First-principles data

Crystal; Space group; Theory; Result; lab value
Hf₂MoIr; Fm-3m, No. 225; r2SCAN; "mass density 15.34 g/cm3; decomposition energy (negative if stable) 12 meV atom⁻¹; cohesive energy of the solid 7.01 eV/atom; Fermi-level density of states 0.85 per eV per atom"; -
trigonal Se; P3121; r2SCAN+rVV10; bulk modulus B 21 GPa; bulk modulus = 7.9 GPa (298 K, isothermal, crystalline)